Crystal	Theory	Remark	Energy change on moving the defect from bulk RuAl to the boundary (negative if energetically favourable) [eV]
diffusion of the interstitial H along the Σ5 (310)[001] symmetric tilt grain boundary in CsCl-type RuAl	DFT (PBEsol)	not checked against measurements	-0.51